First-principles data

According to RPBE ΔSCF on r2SCAN+rVV10 geometries, a surface Ni atom (bonded to 5 Si, and to I of the adsorbate; 0.3 Å above the adsorbate-free surface's top heavy atom) beside intact adsorbed HI on clean (010)-oriented NiSi surface (Pnma convention, b shorter than a and c) (coverage 0.89 per nm²) (remark: its lab check passed, but had no case like this; the thin slab distorts; the surface is metastable, as it has a lower form; at best metastable, as a reacted form is lower) has a ΔBE(Ni 2p3/2) vs. the substrate peak of -0.94 eV.

According to HSE06 on r2SCAN geometries, an O atom (bonded to 1 In and 2 Ga; 3.15 Å from the defect) at interstitial H (charge -1; as H on metal; nearest metals Ga at 1.6 Å, Ga at 1.8 Å, Ga at 2.9 Å, Ga at 3.1 Å and In at 3.2 Å) in amorphous ternary oxide containing indium and gallium in a mole ratio of 1 to 2 (remark: such values missed their lab check; a learned potential made the glass; usually not the lowest form at this charge; includes a lasting rearrangement of the glass) has a ¹⁷O QCC (C_Q) of 6.48 MHz.

At the r²SCAN level, a pair made of phosphorus at the nitrogen position and interstitial fluorine in wurtzite gallium mononitride (net spin 1 μB at charge 0 and 0 μB at charge -1) (remark: one charge is never the lowest (negative U)) shows a configuration coordinate displacement ΔQ for the 0/-1 transition of 1.95 amu^½ Å and a largest single-atom relaxation between charge states 0 and -1 of 0.19 Å.

According to PBEsol on HSE06 geometries, scandium at the hafnium position in monoclinic hafnium(IV) oxide (charge +1, spin 1, about C1 symmetry, nucleus: O with 2 Hf at 2.16 to 2.27 Å and 1 Sc at 2.19 Å, 2.72 Å from the atom with the most spin) (remark: a lower, rearranged state exists) has an isotropic hyperfine parameter a for ¹⁷O of -14.3 MHz, an A_dip(¹⁷O) (A∥ = A_iso + 2A_dip) of -31.0 MHz, a ¹⁷O quadrupolar coupling constant C_Q of -6.40 MHz and a site spin magnetisation (Voronoi-cell integration) of 0.581 electrons.

At the rev-vdW-DF2 level, CH3CH2CH2CH2 adsorbed on Al-terminated Ni2Al3(10-11) shows a d_min(C–Al), adsorbate C to surface Al of 2.03 Å and a maximum C–C bond distance in the adsorbate of 1.53 Å.

According to r2SCAN+rVV10, the band of the Si-O stretch of OH bonded to Si (mixed with the bend of OH bonded to Si; motion of the slab's own bonds; the higher in wavenumber of 2 such; one mode per cell) at the reacting site before the step O-MoOCl3* + H2S → O-MoOCl2(SH)* + HCl (earlier: MoOCl4 binds at O-H and loses Cl as HCl) on (101) surface of α-cristobalite SiO₂ with 4.9 Q³ silanols/nm² (1.6 nm² cell) has a mean bond distance of the stretching bonds of 1.633 Å, a Cartesian IFC between the bonded atoms in the bond direction of 25.4 eV/Å² and a weight of the assigned motion in the band of 48 %.

At the ωB97M-V//ωB97X-D3(BJ) level, gaseous PtCl2(PMe3)⁺ (cation of: dichloro(trimethylphosphine)platinum) shows a spin multiplicity of the ground state of 2.

At the r²SCAN level, scandium trialuminide (Al₃Sc) (Pm-3m) (L12 structure, in uniaxial strain normal to (111), lateral lattice held) shows a true tensile stress at 18% strain of 16.1 GPa, a true tensile stress at 21% strain of 16.1 GPa and a true tensile stress at 24% strain of 15.7 GPa.